K₃Sb(NO₃)₃F₃ (Cmc2₁) by r2SCAN => nearest neighbours (N–O) 1.24 Å, nearest neighbours (Sb–F) 1.94 Å, nearest neighbours (K–F) 2.70 Å
Cs₂TlTiCl₆ (P1̄) by r2SCAN+U+rVV10 => mean electron effective mass 5.40 m_e
SrCu₂Au₄ (I4/mmm) by r2SCAN => mean interband ε2 from 800 to 2500 nm 31
NaAcBe₂H₈ (P3̄) by r2SCAN => electron density of states mass 5.8 m_e, effective density of conduction states at 300 K 3.5e+20 per cm³, distance to the next conduction band 0.00 eV, hole mass 2.0 m_e, hole density of states mass 7.4 m_e, effective density of valence states at 300 K 5e+20 per cm³
BaTaRuAs₂ (I4̄m2) by r2SCAN => electrons per atom (filled shells, Ba 5p) 6.0, band centre from the Fermi level (filled shells, Ba 5p) -14.45 eV, electrons per atom (filled shells, Ta 5d) 4.0, band centre from the Fermi level (filled shells, Ta 5d) -3.05 eV, electrons per atom (filled shells, Ru 4d) 7.4, band centre from the Fermi level (filled shells, Ru 4d) -2.64 eV
Hf2Ru5AlB2 (P4/mbm), 99Ru Mössbauer spectrum by r2SCAN => mean isomer shift against Ru metal -0.22 mm/s
Ti₃MoB₄ (Pm) by r2SCAN => interband ε2 (3 eV) 17, interband ε2 (5 eV) 11
RbMgRhCl₆ (P312) by HSE06 => calculated band gap 3.63 eV
K₃Ca₂SnCl₉ (P3̄m1) by r2SCAN+rVV10 => energy above hull 92 meV/atom, cohesive energy 3.72 eV/atom, density 2.24 g/cm³, formation energy with spin-orbit coupling -2.218 eV/atom
CaMnC (P4/nmm) by r2SCAN+rVV10 => largest spin moment within a sphere 1.86 μB
Mg₅NiPt₆ (Immm) by r2SCAN => resistivity times mean free path along worst axis 31.7 ×10⁻¹⁶ Ω m²
CeAmPo6 (Amm2) by HSE06 => calculated band gap 0.00 eV